Computed values

Task: estimate the HSE06 on r2SCAN+rVV10 geometries result for ZrO2 in the polar orthorhombic Pca2_1 phase ((001) film at 0% biaxial strain, uniform polarization reversal with oxygen crossing the cation planes, through Pbcm).
Answer: calculated bandgap energy (at the transition state) 5.54 eV